DFT results

Q: What does r2SCAN give for Ca2WO5 (space group C2) (at 600 K)?
A: The lattice thermal conductivity within one 100 nm grain (a) is 2.4 W/(m K), the lattice thermal conductivity within one 100 nm grain (b) is 2.0 W/(m K) and the lattice thermal conductivity within one 100 nm grain (c) is 2.6 W/(m K).

Q: What does r2SCAN+rVV10 give for tetragonal Sr<sub>2</sub>Ca<sub>2</sub>BiSbO (space group I4mm) (600 K)?
A: The lattice thermal conductivity within one 100 nm grain (a) is 1.6 W/(m K), the lattice thermal conductivity within one 100 nm grain (b) is 1.6 W/(m K) and the lattice thermal conductivity within one 100 nm grain (c) is 0.49 W/(m K).

Task: estimate the r2SCAN result for orthorhombic CaTi<sub>2</sub>O<sub>5</sub> (space group Pbam) (600 K).
Answer: lattice thermal conductivity within one 100 nm grain (a) 1.5 W/(m K), lattice thermal conductivity within one 100 nm grain (b) 2.8 W/(m K) and lattice thermal conductivity within one 100 nm grain (c) 2.2 W/(m K)

Task: estimate the r2SCAN result for LaCuMgS3 (space group P21/m) (at 300 K).
Answer: lattice thermal conductivity within one 100 nm grain (a) 1.0 W/(m K), lattice thermal conductivity within one 100 nm grain (b) 2.5 W/(m K) and lattice thermal conductivity within one 100 nm grain (c) 1.4 W/(m K)

Task: estimate the r2SCAN result for Rb2Co3S4 (space group Ibam) (at 300 K).
Answer: lattice thermal conductivity within one 100 nm grain (a) 2.0 W/(m K), lattice thermal conductivity within one 100 nm grain (b) 1.9 W/(m K) and lattice thermal conductivity within one 100 nm grain (c) 1.1 W/(m K)

Q: What does r2SCAN+rVV10 give for monoclinic Ba<sub>6</sub>IrP<sub>2</sub>Br<sub>3</sub> (space group C2/m) (600 K)?
A: The lattice thermal conductivity within one 100 nm grain (a) is 0.74 W/(m K), the lattice thermal conductivity within one 100 nm grain (b) is 0.69 W/(m K) and the lattice thermal conductivity within one 100 nm grain (c) is 0.51 W/(m K).

Task: estimate the r2SCAN+rVV10 result for orthorhombic LiSrSb (space group Pnma) (600 K).
Answer: lattice thermal conductivity within one 100 nm grain (a) 1.3 W/(m K), lattice thermal conductivity within one 100 nm grain (b) 1.6 W/(m K) and lattice thermal conductivity within one 100 nm grain (c) 1.1 W/(m K)

Task: estimate the r2SCAN+rVV10 result for orthorhombic CsIn<sub>7</sub>S<sub>9</sub> (space group Pmmn) (600 K).
Answer: lattice thermal conductivity within one 100 nm grain (a) 0.95 W/(m K), lattice thermal conductivity within one 100 nm grain (b) 0.36 W/(m K) and lattice thermal conductivity within one 100 nm grain (c) 0.52 W/(m K)

Task: estimate the r2SCAN+rVV10 result for Y2Se3 (space group Fddd) (at 300 K).
Answer: lattice thermal conductivity within one 100 nm grain (a) 2.1 W/(m K), lattice thermal conductivity within one 100 nm grain (b) 2.1 W/(m K) and lattice thermal conductivity within one 100 nm grain (c) 2.1 W/(m K)

Task: estimate the r2SCAN result for hexagonal Sr<sub>3</sub>FeN<sub>3</sub> (space group P6<sub>3</sub>/m) (300 K) (remark: metallic, and in good metals electrons carry most of the heat; the lattice part leaves out scattering by electrons, so may be too high).
Answer: lattice thermal conductivity within one 100 nm grain (a) 2.2 W/(m K), lattice thermal conductivity within one 100 nm grain (b) 2.2 W/(m K) and lattice thermal conductivity within one 100 nm grain (c) 4.0 W/(m K)

Task: estimate the r2SCAN+rVV10 result for monoclinic PdSe<sub>2</sub>O<sub>5</sub> (space group C2/c) (600 K).
Answer: lattice thermal conductivity within one 100 nm grain (a) 1.2 W/(m K), lattice thermal conductivity within one 100 nm grain (b) 1.6 W/(m K) and lattice thermal conductivity within one 100 nm grain (c) 2.3 W/(m K)

Q: What does r2SCAN+U give for monoclinic Ca<sub>2</sub>CoNbO<sub>6</sub> (space group P2<sub>1</sub>/c) (600 K)?
A: The lattice thermal conductivity within one 100 nm grain (a) is 3.5 W/(m K), the lattice thermal conductivity within one 100 nm grain (b) is 3.3 W/(m K) and the lattice thermal conductivity within one 100 nm grain (c) is 3.4 W/(m K).

Task: estimate the r2SCAN result for orthorhombic Y<sub>2</sub>BiIrO<sub>8</sub> (space group Cmmm) (600 K).
Answer: lattice thermal conductivity within one 100 nm grain (a) 4.4 W/(m K), lattice thermal conductivity within one 100 nm grain (b) 3.4 W/(m K) and lattice thermal conductivity within one 100 nm grain (c) 6.6 W/(m K)

Q: What does r2SCAN give for AuInS (space group P21/c) (at 300 K)?
A: The lattice thermal conductivity within one 100 nm grain (a) is 5.1 W/(m K), the lattice thermal conductivity within one 100 nm grain (b) is 4.8 W/(m K) and the lattice thermal conductivity within one 100 nm grain (c) is 2.1 W/(m K).

Q: What does r2SCAN+rVV10 give for orthorhombic Ba<sub>2</sub>MgP<sub>2</sub> (space group Ibam) (300 K)?
A: The lattice thermal conductivity within one 100 nm grain (a) is 1.3 W/(m K), the lattice thermal conductivity within one 100 nm grain (b) is 1.1 W/(m K) and the lattice thermal conductivity within one 100 nm grain (c) is 2.2 W/(m K).

Task: estimate the r2SCAN+U result for tetragonal CaNiCoF<sub>6</sub> (space group P4<sub>2</sub>nm) (300 K).
Answer: lattice thermal conductivity within one 100 nm grain (a) 3.0 W/(m K), lattice thermal conductivity within one 100 nm grain (b) 3.0 W/(m K) and lattice thermal conductivity within one 100 nm grain (c) 4.2 W/(m K)

Task: estimate the r2SCAN result for orthorhombic neodymium oxytungstate (space group P2<sub>1</sub>2<sub>1</sub>2<sub>1</sub>) (300 K).
Answer: lattice thermal conductivity within one 100 nm grain (a) 2.0 W/(m K), lattice thermal conductivity within one 100 nm grain (b) 2.0 W/(m K) and lattice thermal conductivity within one 100 nm grain (c) 2.0 W/(m K)

Task: estimate the r2SCAN+U result for trigonal Ba<sub>2</sub>Zn<sub>2</sub>Ga<sub>2</sub>Cr<sub>7</sub>Sn<sub>2</sub>O<sub>22</sub> (space group P-3m1) (300 K) (remark: metallic, and in good metals electrons carry most of the heat; the lattice part leaves out scattering by electrons, so may be too high).
Answer: lattice thermal conductivity within one 100 nm grain (a) 4.9 W/(m K), lattice thermal conductivity within one 100 nm grain (b) 4.9 W/(m K) and lattice thermal conductivity within one 100 nm grain (c) 1.8 W/(m K)

Task: estimate the r2SCAN result for tetragonal Cs<sub>4</sub>Pa<sub>3</sub>O<sub>10</sub> (space group I4/mmm) (600 K) (remark: metallic, and in good metals electrons carry most of the heat; the lattice part leaves out scattering by electrons, so may be too high).
Answer: lattice thermal conductivity within one 100 nm grain (a) 2.0 W/(m K), lattice thermal conductivity within one 100 nm grain (b) 2.0 W/(m K) and lattice thermal conductivity within one 100 nm grain (c) 0.58 W/(m K)

Q: What does r2SCAN give for BaCa(HPO4)2 (space group P21/c) (at 300 K)?
A: The lattice thermal conductivity within one 100 nm grain (a) is 0.96 W/(m K), the lattice thermal conductivity within one 100 nm grain (b) is 1.5 W/(m K) and the lattice thermal conductivity within one 100 nm grain (c) is 1.1 W/(m K).

Task: estimate the r2SCAN result for monoclinic AgRu(PO<sub>4</sub>)<sub>2</sub> (space group C2/m) (300 K).
Answer: lattice thermal conductivity within one 100 nm grain (a) 2.3 W/(m K), lattice thermal conductivity within one 100 nm grain (b) 3.8 W/(m K) and lattice thermal conductivity within one 100 nm grain (c) 1.6 W/(m K)

Q: What does r2SCAN give for K2NiF4-type C2S (600 K)?
A: The lattice thermal conductivity within one 100 nm grain (a) is 7.4 W/(m K), the lattice thermal conductivity within one 100 nm grain (b) is 7.4 W/(m K) and the lattice thermal conductivity within one 100 nm grain (c) is 4.8 W/(m K).

Task: estimate the r2SCAN result for CaMn2P2 (space group P-3m1) (at 600 K).
Answer: lattice thermal conductivity within one 100 nm grain (a) 3.7 W/(m K), lattice thermal conductivity within one 100 nm grain (b) 3.7 W/(m K) and lattice thermal conductivity within one 100 nm grain (c) 3.0 W/(m K)

Task: estimate the r2SCAN+rVV10 result for orthorhombic Sr<sub>2</sub>CaP<sub>2</sub> (space group Cmc2<sub>1</sub>) (600 K).
Answer: lattice thermal conductivity within one 100 nm grain (a) 1.1 W/(m K), lattice thermal conductivity within one 100 nm grain (b) 0.76 W/(m K) and lattice thermal conductivity within one 100 nm grain (c) 0.80 W/(m K)